{"formula": "FeCoRuGe", "sg": "F-43m", "case": "double counting: fixed, kelvin: 1200", "xc": "PBEsol+DMFT at 1200 K with a fixed double counting", "spectral weight on magnetic ions normalised to the total at the poorer edge of the DMFT energy gap, assigned 0 if there is no gap or a broad band sets it [%]": 0.0}
{"formula": "tetragonal potassium cobalt oxide KCo4O8", "sg": "No. 87", "xc": "r2SCAN, from the Fermi surface", "mean intraband plasma frequency [eV]": 0.48}